First-principles data

| Compound | Symmetry | Case | Theory | Remark | Result |
|---|---|---|---|---|---|
| A-type lanthana | - | Zr_La–Ge_La pair, charge +2, atom: O with 1 Ge at 1.81 Å, 1 Zr at 2.20 Å and 2 La at 2.55 Å, 1.8 Å from the defect | HSE06 ΔSCF on r2SCAN geometries | such values missed their lab check | O 1s BE shift referenced to the same crystallographic site in the pristine host 1.56 eV; O 1s core-level shift with respect to the site-averaged pristine bulk value 1.69 eV |
| HfSiO4 on Si(001) | - | O atom (bonded to 1 Si at 1.75 Å and 2 Hf at 2.09 to 2.17 Å; 1.9 Å from the defect's centre; 1.2 Å into the amorphous HfSiO4 from the interface) at an O vacancy (charge +2; 2.8 Å into the amorphous HfSiO4 from the interface) in a stack | HSE06 ΔSCF | atoms' shifts narrowly missed their lab check; one small model of the interface | O 1s binding energy shift with respect to the same atom without the defect 1.77 eV |
| amorphous gallium zinc oxide with an atomic Ga:Zn ratio of 1:2 | - | O atom (neighbours Zn at 1.97 Å (which has 4 O), Ga at 1.99 Å (4 O), Zn at 2.02 Å (4 O), Zn at 2.03 Å (4 O); 3.78 Å from the defect) at an O vacancy with one H 4.0 Å away (charge -1; as H on metal; the missing O was bonded to 1 Ga and 2 Zn; the metals nearest to the vacant site are Zn at 1.4 Å, Zn at 1.7 Å, Ga at 2.1 Å, Ga at 3.1 Å and Zn at 3.2 Å) | r2SCAN ΔSCF | not checked against measurements; a learned potential made the glass; metals trap two of the electrons, and in HSE06 such forms are almost never as stable as charge +1; without the cell's charged background, about 0.2 eV higher per unit of positive charge | XPS chemical shift ΔEb of the O 1s level relative to its mean in the defect-free film -0.06 eV |
| m-hafnia | - | F_i–Ba_Hf pair, charge -1, on the O site with 3 Hf at 2.04 to 2.14 Å, atom: O with 1 O at 1.49 Å, 3 Hf at 2.11 to 2.84 Å and 1 Ba at 2.70 Å, part of the defect | r2SCAN ΔSCF | such values missed their lab check | O 1s core-level shift with respect to the site-averaged pristine bulk value 1.82 eV; initial-state contribution to the O 1s core-level shift relative to the average over O sites in the perfect crystal 1.78 eV; core-hole screening component of the O 1s XPS chemical shift with respect to the mean over oxygen sites in the defect-free crystal 0.04 eV |
| amorphous HfO2 on amorphous Al2O3 | - | O atom (bonded to 3 Al at 1.76 to 1.83 Å; 2.5 Å from the defect's centre; 3.8 Å into the amorphous Al2O3 from the other interface) at an O vacancy (charge +2; 5.1 Å into the amorphous Al2O3 from the interface) in a stack | r2SCAN ΔSCF on HSE06 geometries | atoms' shifts narrowly missed their lab check; one small model of the interface; includes a wider rearrangement of the stack | O 1s binding energy shift with respect to the same atom without the defect 0.58 eV |
| amorphous HfO2 film on amorphous In2O3 | - | O atom (bonded to 1 O at 1.45 Å, 1 Hf at 2.11 Å and 1 In at 2.17 Å; 4.5 Å from the defect's centre; 0.2 Å into the amorphous In2O3 from the interface) at Al on In's site with added H (charge +3; 4.1 Å into the amorphous In2O3 from the interface) in a stack | PBEsol ΔSCF on HSE06 geometries | atoms' shifts narrowly missed their lab check; one small model of the interface; includes a wider rearrangement of the stack | ΔEB(O 1s) referenced to the average line position inside the a-In2O3 layer without the defect 2.61 eV; initial-state contribution to the O 1s core-level shift relative to the mean line position inside defect-free amorphous In2O3 2.34 eV; core-hole relaxation contribution to the O 1s chemical shift vs. the defect-free a-In2O3 interior average 0.27 eV |
| clean Si0.5Ge0.5(100)-p(2×2) with buckled dimers | - | O atom (bonded to O, and to Ge of the surface) of intact adsorbed O2, adsorbed at a surface density of 0.82 × 10¹⁴ per cm² | HSE06 ΔSCF on r2SCAN+rVV10 geometries | not checked against measurements; one random arrangement of the alloy; at best metastable, as a reacted form is lower; less sure, as electrons probably drifted into a level that the hole pulls down | oxygen 1s core-electron binding energy shift (ΔCEBE) from O bonded to 2 H in gaseous H2O -3.90 eV |
| SiO2 on the Si3N4 substrate | - | O atom (bonded to 1 Si at 1.66 Å and 1 As at 1.80 Å with an angle of 115°; bonded to the added As; 1.0 Å into the amorphous Si3N4 from the interface) at a Si dangling bond (backed by two N and one O) with As in place of the Si (charge 0; 0.4 Å into the amorphous Si3N4 from the interface) in a stack | PBEsol ΔSCF on HSE06 geometries | atoms' shifts narrowly missed their lab check; one small model of the interface; includes this model's interface dipole | ΔEB(O 1s) referenced to the average line position inside the a-SiO2 layer without the defect -1.18 eV; initial-state contribution to the O 1s core-level shift relative to the mean line position inside defect-free amorphous SiO2 0.06 eV; core-hole relaxation contribution to the O 1s chemical shift vs. the defect-free a-SiO2 interior average -1.24 eV |
| Co(0001) (clean surface) | - | O atom (bonded to H and C, and to Co of the surface) of intact adsorbed BuOH, adsorbed at a surface density of 1.19 × 10¹⁴ per cm² | PBEsol ΔSCF on r2SCAN+rVV10 geometries | not checked against measurements | core-level O 1s binding-energy shift (relative to O bonded to H and C in gaseous BuOH, after adding the adsorbate-free surface's work function) -0.57 eV |
| amorphous In-Ga oxide (In:Ga = 1:2) | - | O atom (neighbours Ga at 1.89 Å (which has 5 O), Ga at 1.91 Å (5 O), In at 2.11 Å (5 O)), defect-free, quenched sample 5 | LAK ΔSCF on r2SCAN geometries | not checked against measurements; a learned potential made the glass | XPS chemical shift ΔEb of the O 1s level relative to its mean in the defect-free film -0.13 eV |
| HfO2 (amorphous) contacted on both sides by TiN(001) | - | added O atom (bonded to 2 Hf at 1.95 to 2.03 Å and 1 Ti at 2.01 Å; 1.9 Å into the amorphous HfO2 from the electrode's outer plane) at interstitial O (1.9 Å into the amorphous HfO2 from the electrode's outer plane) in a stack | r2SCAN ΔSCF | atoms' shifts narrowly missed their lab check; one small model of the interface; the stack has a lower, rebuilt form; includes a wider rearrangement of the stack; atoms move off their sites; the shift's zero is unsure by a few tenths of an eV | shift in the oxygen 1s core-electron binding energy from its mean between 3 and 5.5 Å from the metal in defect-free amorphous HfO2 -0.54 eV |
| F–Si(100)(2×1) with one Si–F bond per dimer atom | - | O atom (in O2Ru; bonded to Ru) of reacted RuO4 (split into O2Ru (on Si) and 2 × O (on Si)), adsorbed at a surface density of 0.85 × 10¹⁴ per cm² | PBEsol ΔSCF on r2SCAN+rVV10 geometries | not checked against measurements; other products may be lower; less sure, as electrons probably drifted into a level that the hole pulls down | O 1s BE shift (reference: O attached to Ru in RuO4 vapor) -2.89 eV |
| hydroxylated w-ZnO(0001) with a bridging OH coverage of 5.6 nm⁻² | - | O atom (in CHO2; bonded to C, and to Zn of the surface; one of 2 alike) of the adsorbed product of the step OH* + HCOOH → O2CH* + H2O, adsorbed at a surface density of 0.92 × 10¹⁴ per cm² | HSE06 ΔSCF on r2SCAN+rVV10 geometries | not checked against measurements; the slab has an unscreened polarization field; the product may have lower forms | O 1s BE shift (reference: O attached to C in HCOOH vapor) -3.30 eV |
| non-crystalline In–Ga–Zn oxide with [In]:[Ga]:[Zn] = 3:2:1 | - | O atom (neighbours In at 2.11 Å (which has 6 O), In at 2.16 Å (6 O), Zn at 2.27 Å (5 O), In at 2.32 Å (6 O)), defect-free, melt-quenched sample 3 | r2SCAN ΔSCF | not checked against measurements; a learned potential made the glass | XPS chemical shift ΔEb of the O 1s level relative to its mean in the defect-free film -0.50 eV |
| hydroxylated (010) face of beta-Ga2O3 bearing 5.8 terminal and 5.8 bridging OH groups per square nanometer | - | O atom (in CHO2; bonded to C, and to Ga of the surface; one of 2 alike) of the adsorbed product of the step OH* + HCOOH → O2CH* + H2O, adsorbed at a surface density of 0.73 × 10¹⁴ per cm² | HSE06 ΔSCF on r2SCAN+rVV10 geometries | not checked against measurements; the product may have lower forms | O 1s BE shift (reference: O attached to C in HCOOH vapor) -1.57 eV |
| amorphous indium zinc oxide with an atomic In:Zn ratio of 1:5 | - | O atom (neighbours Zn at 1.90 Å (which has 3 O), Zn at 2.02 Å (4 O), Zn at 2.09 Å (4 O), In at 2.24 Å (5 O); 2.25 Å from the defect) at an O vacancy holding one H (charge +1; as H on metal; the missing O was bonded to 4 Zn; nearest metals Zn at 1.9 Å, Zn at 2.0 Å, Zn at 2.1 Å, Zn at 2.1 Å and Zn at 3.5 Å) | r2SCAN ΔSCF | not checked against measurements; a learned potential made the glass; without the cell's charged background, about 0.2 eV higher per unit of positive charge | XPS chemical shift ΔEb of the O 1s level relative to its mean in the defect-free film 0.22 eV |
| In2O3 in the amorphous phase | - | O atom (neighbours In at 2.12 Å (which has 6 O), In at 2.14 Å (3 O), In at 2.15 Å (6 O); 2.67 Å from the defect) at an O vacancy holding two H (charge 0; as two H on metals; the missing O was bonded to 3 In; nearest metals In at 2.2 Å, In at 2.3 Å, In at 2.4 Å, In at 3.2 Å and In at 3.2 Å) | r2SCAN ΔSCF | not checked against measurements; a learned potential made the glass | XPS chemical shift ΔEb of the O 1s level relative to its mean in the defect-free film -0.23 eV |
| monoclinic HfO2(001) on amorphous SiO2 | - | O atom (bonded to 2 Si at 1.58 to 1.70 Å with an angle of 133°; 3.1 Å from the defect's centre; 2.8 Å into the amorphous SiO2 from the interface) at an O vacancy with added 2 F (charge -2; 0.2 Å into the amorphous SiO2 from the interface) in a stack | HSE06 ΔSCF | atoms' shifts narrowly missed their lab check; one small model of the interface; atoms move off their sites; includes this model's interface dipole | O 1s BE shift vs. the mean BE inside defect-free m-HfO2 -0.73 eV |
| Mo(110) (clean surface) | - | O atom (bonded to H and C, and to 2 Mo of the surface) of intact adsorbed tBuOH, adsorbed at a surface density of 0.89 × 10¹⁴ per cm² | PBEsol ΔSCF on r2SCAN+rVV10 geometries | not checked against measurements | core-level O 1s binding-energy shift (relative to O bonded to H and C in gaseous tBuOH, after adding the adsorbate-free surface's work function) -0.16 eV |
| amorphous HfO2 film on amorphous InGaZn4O7 | - | O atom (bonded to 1 Ga at 1.88 Å and 3 Zn at 2.02 to 2.17 Å; 5.0 Å from the defect's centre; 5.8 Å into the amorphous InGaZn4O7 from the other interface) at an O vacancy (charge 0; 5.5 Å into the amorphous InGaZn4O7 from the interface) in a stack | r2SCAN ΔSCF on HSE06 geometries | atoms' shifts narrowly missed their lab check; one small model of the interface | O 1s binding energy shift with respect to the same atom without the defect 0.25 eV |
| Si(001) with an overlayer of SiO2 | - | O atom (bonded to 2 Si at 1.60 to 1.66 Å with an angle of 136°; 3.4 Å from the defect's centre; 0.6 Å into the Si from the interface) at a Si dangling bond (backed by three Si, a model of the Pb1 centre) with As in place of the Si (charge 0; 0.5 Å into the Si from the interface) in a stack | HSE06 ΔSCF | atoms' shifts narrowly missed their lab check; one small model of the interface; includes this model's interface dipole | ΔEB(O 1s) referenced to the average line position inside the a-SiO2 layer without the defect -1.48 eV |
| non-crystalline In–Ga–Zn oxide with [In]:[Ga]:[Zn] = 1:4:1 | - | O atom (neighbours Ga at 1.91 Å (which has 4 O), Ga at 1.94 Å (5 O), Ga at 2.04 Å (5 O), In at 2.51 Å (6 O); 2.64 Å from the defect) at an O vacancy holding one H (charge +1; as H on metal; the missing O was bonded to 2 Ga; nearest metals Ga at 1.8 Å, Ga at 2.4 Å, Zn at 2.7 Å, Ga at 2.9 Å and Zn at 3.0 Å) | r2SCAN ΔSCF | not checked against measurements; a learned potential made the glass; without the cell's charged background, about 0.2 eV higher per unit of positive charge | XPS chemical shift ΔEb of the O 1s level relative to its mean in the defect-free film 0.78 eV |
| amorphous Al2O3 between TiN(001) electrodes | - | O atom (bonded to 3 Al at 1.73 to 1.82 Å; 2.7 Å from the defect's centre; 3.8 Å into the amorphous Al2O3 from the electrode's outer plane) at interstitial O (1.9 Å into the amorphous Al2O3 from the electrode's outer plane) in a stack | PBEsol ΔSCF on r2SCAN geometries | atoms' shifts narrowly missed their lab check; one small model of the interface; the stack has a lower, rebuilt form; includes a wider rearrangement of the stack; the shift's zero is unsure by a few tenths of an eV | shift in the oxygen 1s core-electron binding energy from its mean between 3 and 5.5 Å from the metal in defect-free amorphous Al2O3 -0.14 eV; frozen-orbital (initial-state) contribution to the O 1s BE shift relative to the mean line of defect-free amorphous Al2O3 at 3–5.5 Å from the metal -0.23 eV; final-state component of the O 1s CLS vs. the mean line in defect-free a-Al2O3 at 3–5.5 Å from the metal 0.09 eV |
| amorphous ZrO2 on amorphous Al2O3 | - | O atom (bonded to 3 Zr at 2.07 to 2.15 Å; 2.0 Å from the defect's centre; 3.9 Å into the amorphous ZrO2 from the interface) at an O vacancy (charge +2; 5.7 Å into the amorphous ZrO2 from the interface) in a stack | PBEsol ΔSCF on HSE06 geometries | atoms' shifts narrowly missed their lab check; one small model of the interface; includes a wider rearrangement of the stack | ΔEB(O 1s) referenced to the average line position inside the a-ZrO2 layer without the defect 0.84 eV; initial-state contribution to the O 1s core-level shift relative to the mean line position inside defect-free amorphous ZrO2 0.80 eV; core-hole relaxation contribution to the O 1s chemical shift vs. the defect-free a-ZrO2 interior average 0.04 eV |
| amorphous In-Ga oxide (In:Ga = 2:1) | - | O atom (neighbours Ga at 1.88 Å (which has 4 O), Ga at 1.91 Å (4 O), In at 2.30 Å (6 O), In at 2.34 Å (6 O); 3.99 Å from the defect) at an O vacancy holding one H (charge +1; as H on metal; the missing O was bonded to 3 In and 1 Ga; nearest metals In at 2.2 Å, In at 2.2 Å, In at 2.2 Å, Ga at 2.3 Å and Ga at 4.0 Å) | r2SCAN ΔSCF | not checked against measurements; a learned potential made the glass; without the cell's charged background, about 0.2 eV higher per unit of positive charge | XPS chemical shift ΔEb of the O 1s level relative to its mean in the defect-free film 0.50 eV |
| α-quartz germania | #152 | Ti_Ge, charge 0, atom: O with 1 Ge at 1.74 Å and 1 Ti at 1.81 Å, 1.8 Å from the defect | r2SCAN ΔSCF | such values missed their lab check | EB(O 1s) − EB(O 1s, perfect crystal) -0.65 eV; initial-state component of the oxygen 1s XPS chemical shift, referenced to the defect-free host -0.34 eV; final-state term of the O 1s CLS (referenced to the defect-free bulk) -0.31 eV |
| amorphous ZrO2 film on amorphous SiO2 | - | O atom (bonded to 2 Si at 1.65 to 1.66 Å and 1 Zr at 2.37 Å; 3.6 Å from the defect's centre; 0.7 Å into the amorphous SiO2 from the interface) at interstitial H (charge +1; 0.9 Å into the amorphous ZrO2 from the interface) in a stack | r2SCAN ΔSCF on HSE06 geometries | atoms' shifts narrowly missed their lab check; one small model of the interface; includes a wider rearrangement of the stack; includes this model's interface dipole | ΔEB(O 1s) referenced to the average line position inside the a-ZrO2 layer without the defect 2.42 eV |
| amorphous HfO2 film on amorphous In3GaZn2O8 | - | O atom (bonded to 1 H at 0.97 Å and 2 Hf at 2.18 to 2.25 Å; bonded to the added H; 1.1 Å into the amorphous HfO2 from the interface) at an O vacancy with added 2 H (charge +4; 0.3 Å into the amorphous In3GaZn2O8 from the interface) in a stack | PBEsol ΔSCF on HSE06 geometries | atoms' shifts narrowly missed their lab check; one small model of the interface; includes a wider rearrangement of the stack; the passivant doesn't stay bonded at the defect | O 1s binding energy shift with respect to the same atom without the defect 2.42 eV; initial-state O 1s binding energy shift relative to the same atom in the defect-free structure 1.77 eV; core-hole screening contribution to the O 1s shift with respect to the same atom in the absence of the defect 0.65 eV |
| Hf0.5Zr0.5O2/SiO2 on Si(001) | - | O atom (bonded to 3 Zr at 2.04 to 2.48 Å and 1 Hf at 2.07 Å; 0.2 Å from the defect's centre; 2.7 Å into the amorphous Hf0.5Zr0.5O2 from the SiO2/Hf0.5Zr0.5O2 interface nearest the channel's lower face) at an O vacancy (charge +2; 2.8 Å into the amorphous Hf0.5Zr0.5O2 from the SiO2/Hf0.5Zr0.5O2 interface nearest the channel's lower face) in a stack | PBEsol ΔSCF on HSE06 geometries | atoms' shifts narrowly missed their lab check; one small model of the interface; atoms move off their sites; the defect has rebonded away from its first site; a final state kept from drawing electrons into an empty level; without the defect, a final state kept from drawing electrons into an empty level | O 1s binding energy shift with respect to the same atom without the defect 1.06 eV; initial-state O 1s binding energy shift relative to the same atom in the defect-free structure 1.02 eV; core-hole screening contribution to the O 1s shift with respect to the same atom in the absence of the defect 0.04 eV |
| Si(001) with an overlayer of Si4O5N2 | - | O atom (bonded to 2 Si at 1.63 to 1.64 Å with an angle of 135°; 2.8 Å from the defect's centre; 4.4 Å into the amorphous Si4O5N2 from the other interface) at an O vacancy (charge 0; 4.2 Å into the amorphous Si4O5N2 from the interface) in a stack | PBEsol ΔSCF on HSE06 geometries | atoms' shifts narrowly missed their lab check; one small model of the interface | ΔEB(O 1s) referenced to the average line position inside the a-Si4O5N2 layer without the defect -0.34 eV; initial-state contribution to the O 1s core-level shift relative to the mean line position inside defect-free amorphous Si4O5N2 -0.06 eV; core-hole relaxation contribution to the O 1s chemical shift vs. the defect-free a-Si4O5N2 interior average -0.28 eV |
| amorphous Al2O3 film on amorphous InGaZnO4 | - | O atom (bonded to 1 W at 1.82 Å, 1 Ga at 1.94 Å and 1 In at 2.40 Å; bonded to the added W; 2.5 Å into the amorphous InGaZnO4 from the interface) at W on Ga's site with added F (charge +2; at the interface) in a stack | PBEsol ΔSCF on HSE06 geometries | atoms' shifts narrowly missed their lab check; one small model of the interface; includes a wider rearrangement of the stack; atoms move off their sites | ΔEB(O 1s) referenced to the average line position inside the a-InGaZnO4 layer without the defect 1.69 eV; initial-state contribution to the O 1s core-level shift relative to the mean line position inside defect-free amorphous InGaZnO4 1.51 eV; core-hole relaxation contribution to the O 1s chemical shift vs. the defect-free a-InGaZnO4 interior average 0.18 eV |
| amorphous SiO2 with 4.1 OH per nm² | - | O atom (in ClOP; bonded to P; accepting 2 H bonds from O) of the adsorbed product of the step O-H* + O-POCl2* → (O)2POCl* + HCl (earlier: POCl3 binds at O-H and loses Cl as HCl), coverage 0.69 per nm² | HSE06 ΔSCF on r2SCAN+rVV10 geometries | not checked against measurements; one small patch, and a learned potential made the glass; the surface is metastable, as it has a lower form; the product may have lower forms | O 1s BE shift (reference: O attached to P in POCl3 vapor) -0.19 eV |